Simulation summary

crystal, symmetry, case, theory, remark, result, lab value
CaMg2Cu4, I4/mmm, -, r2SCAN-L, doubtful: it includes the strain energy of another functional's geometry, formation energy -0.09 eV per atom, -
hexagonal Ti2Al, P6_3/mmc, on the lattice of Ti2Sn, r²SCAN, -, mean distance to the nearest neighbour 2.759 Å; mean distance from the Al site to its 11 nearest neighbours 2.933 Å, -
purple gold (AuAl2), -, -1.2% biaxial strain in the (001) plane, MN12-SX, -, density of states within about 0.2 eV of the Fermi level 0.270 states/eV per atom; mean Fermi velocity 11.95 10⁵ m/s, -
monoclinic Mg2BeSe3, Cc, -, r2SCAN+D3(BJ)-ATM, -, calculated smallest direct gap 3.579 eV, -
orthorhombic Y2InSbO7, Ama2, -, DD-r2SCANH+SOC, -, calculated smallest direct gap 5.620 eV, "Y2InSbO7 (pyrochlore, Fd-3m): optical gap = 2.62 eV"
hexagonal Gd2Ni2GeSi, P-6m2, -, mBEEF, doubtful: it includes the strain energy of another functional's geometry, formation energy -0.69 eV per atom, -
hexagonal diamond silicon, -, "+1.5% biaxial strain in the (0001) plane, other dimensions held", r²SCAN, -, "energy relative to the unstrained cell 6.916 meV/atom; mean in-plane stress, positive in tension 3.561 GPa", -
orthorhombic LiSrP, Cmcm, -, GGA-PBEsol, -, lattice constant a 4.346 Å; lattice constant b 7.525 Å; lattice constant c 7.913 Å; density 3.222 g/cm³; mean distance to the nearest neighbour 2.737 Å; mean distance from Sr to its 12 nearest neighbours 3.195 Å, -
AgMg3Zn2, Amm2, -, vdW-DF3-opt2, -, volume 17.6 Å³ per atom, -
CuPSe, Pnma, -, LDA, -, density of states within about 0.4 eV of the Fermi level 0.221 states/eV per atom, -
VPb2Br6, C2/m, -, LDA+U, -, calculated band gap 1.57 eV, -
orthorhombic MoTa2W3, Cmm2, -, PET-OMAD-S (machine-learned potential), -, shear modulus (Hill average) 82.00 GPa; Young's modulus (Hill average) 221.1 GPa; Poisson's ratio (Hill average) 0.348; longitudinal speed of sound in a polycrystal 4.525 km/s; transverse speed of sound in a polycrystal 2.183 km/s; elastic Debye temperature 288.5 K, -